Computed values

When indium (In) (I4/mmm, tetragonal) (body-centred tetragonal structure, in shear on (011) along [1-11], other stresses relaxed) is calculated with RPBE (remark: in r2SCAN the structure is unstable, or nearly so, even before it's strained; so low a stress is rough, and there may be a later peak), the Cauchy shear stress at 1.4% shear strain is 0.02 GPa, the Cauchy shear stress at 3.5% shear strain is 0.03 GPa, the Cauchy shear stress at 7% shear strain is 0.11 GPa, the Cauchy shear stress at 10.5% shear strain is 0.24 GPa, the Cauchy shear stress at 14% shear strain is 0.37 GPa and the Cauchy shear stress at 17.5% shear strain is 0.44 GPa. When interstitial Pt in 4H-SiC (P63mc) (4H polytype, neutral, averaged over directions) is calculated with PBEsol (partly with r2SCAN force constants) + T-matrix and Boltzmann transport (remark: the same calculation in r2SCAN missed its lab check; rough, as it's largely extrapolated to long waves; from a small supercell, whose images affect the defect strongly), the lattice thermal conductivity at 300 K for a defect concentration of 1 × 10²¹ cm⁻³ is 24.6 W m⁻¹ K⁻¹. We ran r2SCAN+rVV10 on an antiparallel bilayer of CdI2-type ZnCl2 with its upper layer shifted 1/6 of the cell's long diagonal from AbC CbA stacking (sites lettered from the bottom, anions in capitals, AbC AcB is at 1/3) (remark: not checked against measurements) and found that its stacking energy with respect to AbC AcB is 29.91 meV per unit cell, its vertical distance between the nearest atomic planes of adjacent layers is 3.426 Å and its out-of-plane potential difference (top minus bottom, in vacuum) is -0.7 mV. When monoclinic P21/c Hf0.25Zr0.75O2 with 12.5% cation-site Ga doping and 3.12% of O sites vacant for charge compensation (stress-free, one quasi-random Zr21Hf7Ga4O62 cell) is calculated with HSE06 on r2SCAN+rVV10 geometries (remark: not checked against measurements), the calculated energy band gap (counting any defect levels) is 5.3 eV. We ran HSE06-D3(BJ)//r2SCAN+rVV10 with a CCSD(T) cluster correction on the etch step (*N)2(*NH)SiF + HF(g) → (*N)2SiF2···*NH2 (HF adding across the Si-N back bond (to *NH)) on OH/NH-terminated β-Si3N4(0001) (6.0 OH/nm², 6.0 NH/nm²) (1.50 nm² cell) (remark: r2SCAN+rVV10 missed its lab check on barriers; the surface is metastable, as it has a lower form) and found that its ΔE‡ relative to the adsorbed reactants is 1.51 eV. When SiH3-SiH3 as a silicon cluster model, Si-Si bond oxidized by H2O2(aq) (no further explicit waters, etchant at 1 mol/L, one-step oxidation) is calculated with ωB97M-V/SMD//B3LYP-D4 (remark: this method missed its lab check; the change with temperature is unreliable), the overall free-energy barrier ΔG‡ (80 °C, largest climb from the reactants or any earlier minimum) is 167.2 kJ mol⁻¹ and the log10 of the reaction rate per bond in 1/s from the Eyring equation at 80 °C with 1 M etchant is -11.9. We ran ωB97M-V/SMD//B3LYP-D4 on the first transition state for Ga–As bond cleavage in Ga(OH)2(H2O)-AsH2 (GaAs cluster model) by HF in water (6 further explicit waters, etchant at 1 mol/L, a path on which the metal first binds the new group; at this point: Ga-F forms) and found that its Wiberg bond order (WBO) of the gallium–arsenic bond to the leaving group is 0.98, its charge of the central Ga in Knizia's intrinsic atomic orbital scheme is 1.05 e, its IAO charge on the leaving As is -0.12 e and its WBI of the forming Ga–F bond is 0.20. When B out-diffusion at the Nb(110) surface (1.6 B atoms/nm², from its most stable site 2.15 to 4.3 Å deep to that up to 2.15 Å deep) is calculated with BEEF-vdW + harmonic transition-state theory on rescaled rev-vdW-DF2 geometries and vibrations (remark: not checked against measurements), the decimal logarithm of the rate constant k in reciprocal seconds at 200 °C is 1.1, the decimal logarithm of the rate constant k in reciprocal seconds at 300 °C is 3.2 and the decimal logarithm of the rate constant k in reciprocal seconds at 400 °C is 4.7. We ran ωB97X-D3(BJ) on the precursor complex for the gas-phase NbCl5 + SiHCl → Nb(SiHCl2)Cl4 insertion (singlet) and found that its interatomic distance R(Nb-Cl) for the bond cleaved during the reaction is 2.57 Å, its MBO of the Nb–Cl bond that breaks in the reaction is 0.55, its Nb–Si distance (bond formed in the reaction) is 3.19 Å, its MBO of the Nb–Si bond that forms in the reaction is 0.26, its Si–Cl distance (bond formed in the reaction) is 2.25 Å and its MBO of the Si–Cl bond that forms in the reaction is 0.74. When one H2 molecule in amorphous phase of La2Si2O7 (at one cell's bottleneck, in a ring of 2 La, 4 Si and 6 O atoms, centred 1.79 Å from the nearest atom of the undisturbed glass, closest contact H to O 2.05 Å, at the transition state) is calculated with r2SCAN+rVV10 (remark: a learned potential made the glass; bonds of the glass change), the harmonic vibrational frequency of the guest's highest mode with the glass atoms frozen is 4470 cm⁻¹, the ω_harm of the guest (2nd highest mode, fixed host) is 810 cm⁻¹, the guest harm. vib. freq. (3rd highest, glass fixed) is 540 cm⁻¹, the harmonic vibrational frequency of the guest's 4th highest mode with the glass atoms frozen is 410 cm⁻¹ and the harmonic vibrational frequency of the guest's 5th highest mode with the glass atoms frozen is 280 cm⁻¹. We ran r2SCAN+rVV10 on the band of the Si-O stretch of OH bonded to Si (mixed with the bend of OH bonded to Si; motion of the slab's own bonds; 6 modes per cell) at the reacting site before the step O-H* + SiMe3(OEt) → O-SiMe2(OEt)* + CH4 on hydroxylated α-cristobalite SiO2(101) (single silanols, 4.9 OH/nm²) (1.6 nm² cell) (remark: not checked against measurements) and found that its IIR per cell (E ⊥ surface) is 480 km/mol. When the SiH3 adsorbate on Mo(321) precovered with acetylacetonate (acac) at an areal density of 1.8 nm⁻² (1.67 nm² cell, acac: acetylacetonate) is calculated with rev-vdW-DF2 (remark: this method missed its lab check on clean surfaces; the layer has a lower arrangement that the search missed; the clean surface's cell may differ in width), the coverage-induced change in adsorption energy from the clean surface (positive if weaker) is -0.15 eV. When the hfac (hexafluoroacetylacetonate) H-loss step Rh(hfac)(CO)2* → Rh(CF3C(O)CC(CF3)O)(CO)2* + H* on Rh(211) precovered with 11.2 B per nm² (1.78 nm² cell, hfac: hexafluoroacetylacetonate) is calculated with rev-vdW-DF2 (remark: this method missed its lab check on clean surfaces' barriers; the surface itself rearranges), the transition-state energy relative to the adsorbed reactant is 0.99 eV and the transition-state energy referenced to the vapour-phase reactant is -2.28 eV. We ran r²SCAN on an In atom dissolved interstitially in amorphous LaAlO3 (mean over cells' lowest sites) (remark: not checked against measurements; a learned potential made the glass) and found that its E(3+/+) - E_VBM is 2.16 eV. We ran HISS on the Al(Ga)-Zn(Ga) complex in hexagonal gallium(III) nitride (net spin 1 μB at charge 0 and 0 μB at charge -1) (remark: from an extrapolated curve; such values missed their lab check) and found that its reorganisation energy λ for q = 0, starting at the q = -1 equilibrium geometry is 0.67 eV and its HR factor, q = 0, starting at the q = -1 geometry is 22. We ran ωB97X-D3(BJ) on the TS of the gas-phase oxygen-atom transfer IrCl3 + N2O → IrOCl3 + N2 (triplet path) and found that its imaginary-mode wavenumber (magnitude) is 841 cm⁻¹, its sum of Hirshfeld charges on the atoms of the first reactant is -0.11 e and its net spin population on the first reactant fragment is 2.09. We ran r2SCAN+rVV10 on the etch step CH3F(g) → CH3 (on 1 Si) + F (on 1 Si) (CH3F breaking its C-F bond) on Si(111)-(2×2) in the adatom/rest-atom reconstruction, adsorbate-free (1.54 nm² cell) (remark: not checked against measurements) and found that its ΔE_ads before reaction (negative if bound) is -0.28 eV and its reaction energy relative to the separated reactants is -3.93 eV. When one In atom on free-standing graphene with a single C vacancy, at 2% biaxial tension is calculated with rev-vdW-DF2 on r2SCAN+rVV10 geometries (remark: not checked against measurements; assumes that the spin changes freely), the trans-sheet penetration energy barrier measured from the as-landed position is 3.02 eV. We ran harmonic transition-state theory on rev-vdW-DF2 on the reaction Ni(EtCp)2* → Ni(cyclo[C(CHCH3)CHCHCHCH])(EtCp)* + H* on Al/Ni-terminated NiAl(110) (remark: this method missed its lab check on barriers; an adsorbate's ring lies on the surface, and has nearly left its metal) and found that its lg(k_rev/s⁻¹) at 300 °C, site-normalised, unit coverages is 3.1. We ran r²SCAN on an O atom (bonded to 2 In and 2 Zn; 3.90 Å from the defect) at interstitial H (charge +1; as a hydroxyl; nearest metals Zn at 2.5 Å, In at 2.6 Å, In at 2.6 Å, In at 3.0 Å and Zn at 3.2 Å) in amorphous In-Zn mixed oxide with a molar In-to-Zn ratio of 5:1 (remark: such values missed their lab check; a learned potential made the glass) and found that its ¹⁷O quadrupolar coupling constant C_Q is 2.26 MHz and its EFG asymmetry parameter η is 0.63. We ran PBEsol on r2SCAN geometries on the Pt(V) defect in vanadium aluminum carbide (V2AlC) (P63/mmc, hexagonal) (remark: not checked against measurements) and found that its solution energy of Pt relative to bulk Pt and bulk V is 1.85 eV. When the aqueous equilibrium [In(C6H4O2)2(H2O)2]⁻ + C6H4O2²⁻ ⇌ [In(C6H4O2)3]³⁻ + 2 H2O (ligand, in any protonation state: catecholate) is calculated with PBE0-D3(BJ)/SMD//B3LYP-D4 with no outer waters (remark: the same calculation in ωB97M-V/SMD missed its lab check; the method's mean absolute error on like measurements is 10.0 log units), the log10 of the complex formation constant at 25 °C is 19.3. We ran PBEsol ΔSCF on r2SCAN+rVV10 geometries on an N atom (bonded to 2 C and Hf, and to Ge of the surface; one of 2 alike) of intact adsorbed HfCp(NMe2)3 on bare Ge(100), with buckled dimers (p(2×2)) (coverage 0.78 per nm²) (remark: its lab check passed, but had no case like this; partly dissociated, with a bond stretched by over 18%) and found that its N 1s core ionization energy (relative to the vacuum level of the surface with no adsorbate, calibrated using one experimental peak) is 403.88 eV. When an interstitial Ti atom in a-SiOₓ (x = 1.5) (charge 0, mean over cells' lowest sites) is calculated with r²SCAN (remark: the glass is a bond-switching model), the spin moment of the whole cell (N↑ − N↓) is 2 μB. We ran PBEsol ΔSCF on r2SCAN+rVV10 geometries on an F atom (in BF2; bonded to B) of reacted BF3 (split into BF2 (on Hf and O) and F (on Hf)) on clean (001) face of HfO2 in the monoclinic phase (coverage 0.95 per nm²) (remark: its lab check passed, but had no case like this; the surface is metastable, as it has a lower form; other products may be lower) and found that its F 1s core ionization energy (relative to the vacuum level of the surface with no adsorbate, calibrated using one experimental peak) is 691.29 eV. When the reaction PtO(MeCp)* → PtO* + (MeCp)* on Pt(111) is calculated with rev-vdW-DF2 (remark: the barrier may be far too high, as the path may not begin at the reactant's lowest pose), the breaking Pt-C bond distance at the TS is 2.56 Å, the imaginary frequency of the transition state (magnitude, rigid slab) is 154 cm⁻¹, the net charge on the adsorbate at the saddle point (Bader partitioning) is 0.11 e and the zero-point energy correction to the forward activation energy is -0.03 eV. When CF3CHO adsorbed on Ir(111) precovered with 2.9 I per nm² (1.03 nm² cell) is calculated with rev-vdW-DF2, the total net Bader charge summed over the adsorbate atoms is -0.65 e, the change in work function due to adsorption is 0.46 eV and the maximum harmonic vibrational wavenumber of the adsorbate is 2834 cm⁻¹. When Co(CH2CHCH2)(CO)2* → Co(CO)2* + CH2CHCH2* on Co/Si-terminated CoSi2(110) is calculated with optB88-vdW//rev-vdW-DF2 (remark: the same calculation in rev-vdW-DF2 missed its lab check; the barrier may be too low, as DFT didn't follow the whole path), the transition-state energy relative to the adsorbed reactant is 0.62 eV. We ran r2SCAN ΔSCF on HSE06 geometries on an O atom (bonded to 1 Si at 1.64 Å, 1 Zr at 2.18 Å and 1 Hf at 2.35 Å; 3.9 Å from the defect's centre; 0.3 Å into the orthorhombic Hf0.5Zr0.5O2 from the interface) at an O vacancy with added 2 H (charge -2; 0.1 Å into the amorphous SiO2 from the interface) in a stack of orthorhombic Hf0.5Zr0.5O2(100) on amorphous SiO2 (remark: atoms' shifts narrowly missed their lab check; one small model of the interface; the alloy is an ordered stand-in) and found that its O 1s CLS referenced to the mean line inside the orthorhombic Hf0.5Zr0.5O2 without the defect is 0.00 eV. When the aqueous cleavage of the Si-O bond of Si(OH)2-O in the ring Si(OH)2O(SiH2O)2 (a cluster model of strained SiO2) by HO2⁻ (keeping its O-O bond) (3 further explicit waters, etchant at 1 mol/L, associative path) is calculated with PBE0-D3(BJ)/SMD//B3LYP-D4 (remark: this method missed its lab check), the relative Gibbs energy of the pre-reactive complex (25 °C, separated reactants as zero) is -25.5 kJ mol⁻¹, the Gibbs free energy of the first transition state (Si-O bond formation) relative to the separated reactants at 25 °C is 26.2 kJ mol⁻¹, the ΔG(separated reactants → intermediate adduct) at 25 °C is 2.8 kJ mol⁻¹, the Gibbs free energy change ΔG on going from the separated reactants to the second TS (Si–O scission) at 25 °C is 33.8 kJ mol⁻¹ and the ΔGPC relative to isolated reactants (T = 25 °C) is -14.9 kJ mol⁻¹. We ran ωB97X-D3(BJ) on the isolated-molecule transition state of the protolysis WOCl4 + HN(CH3)2 → WO(N(CH3)2)Cl3 + HCl (singlet path) and found that its length of the forming H–Cl bond is 1.43 Å and its Mayer bond order of the developing hydrogen–chlorine bond is 0.69. When vanadium at the B position in boron nitride (BN) (F-43m, cubic) (charge -1, spin 3/2, about C3v symmetry, nucleus: N with 3 B at 1.50 Å and 1 V at 1.85 Å, 1.85 Å from the atom with the most spin) is calculated with HSE, the ¹⁴N principal hyperfine coupling constant (smallest in magnitude) is -0.85 MHz, the ¹⁴N principal hyperfine coupling constant (middle by magnitude) is -2.76 MHz, the largest-magnitude principal value of the ¹⁴N hyperfine tensor is -2.76 MHz and the core-polarization contribution to the ¹⁴N isotropic hyperfine coupling constant is -0.13 MHz.